Computed values

According to GFN1-xTB (tight binding), the indium gallium aluminum phosphide InGaAl4P6 in No. 1 has a longitudinal wave velocity of the polycrystalline aggregate of 6.274 km s⁻¹, a polycrystalline shear wave velocity of 3.429 km s⁻¹ and a Debye temperature from elastic constants of 404.4 K. According to DFT (PBEsol), platinum-site nickel (next to 8 Pt and 4 Sc) in ScPt5Pd2 intermetallic in No. 12 (on 1 of 20 sublattice sites) has a ΔE_sub of 0.54 eV.